First-principles data

## initial complex of MoF5 with SiH(CH3)3 on the gas-phase ligand-exchange pathway to MoHF4 + SiF(CH3)3, doublet spin state
ωB97X-D3(BJ) results
entropy difference ΔS vs. free reactants (298 K, 1 bar): -165.9 J/(mol K)
r(Mo–Si) for the extra bond linking the two reactants: 3.21 Å
order of the additional molybdenum-silicon bond between the two reacting species from Mayer analysis: 0.20
Hirshfeld fragment charge (first reactant): -0.18 e
total spin population on the atoms of the first reactant: 0.99

## the intermediate in the aqueous oxidation of the Si-H bond of SiH(SiH3)2-H (a cluster model of silicon) by HO2⁻, 4 further explicit waters, etchant at 1 mol/L, multistep oxidation; at this point: adduct
ωB97M-V/SMD//B3LYP-D4 results
Wiberg bond order between the central Si and the leaving H: 0.91
IAO charge on the central Si atom: 0.38 e
IAO charge on the leaving H: -0.16 e
Wiberg bond index (WBI) for the new Si-O bond: 0.32

## 4H-SiC (space group P63mc), interstitial Pt, 4H polytype, charge +1, spin 1/2, about C1 symmetry, nucleus: Si with 3 C at 1.79 to 2.03 Å and 1 Pt at 2.14 Å, 2.95 Å from the atom with the most spin
DD-PBE0 on HSE06 geometries results
remark: the isotropic part lacks core polarization
A_iso(²⁹Si): -42.4 MHz
anisotropic ²⁹Si hyperfine constant b (A∥ = a + 2b): -2.95 MHz

## Al-site Mn at the coincidence interface of RhAl(110) on O-terminated α-quartz SiO2(0001), substitutional on Al (3.3 Å from the interface plane, one solute per 1.25 nm²), 10:6 commensurate cells, misorientation 0°, SiO2 strains 0.9% and -1.1%
r2SCAN meta-GGA results
remark: not checked against measurements; an idealized interface, with no sites tried inside the SiO2; the partner has distorted
E_seg relative to a substitutional site in bulk RhAl (negative if bound): 0.49 eV